Simulation summary

With GGA-PBEsol, we obtain for RuOsTa6 (space group P4/mmm, #123) a cell volume per atom of 16.6 Å^3/atom.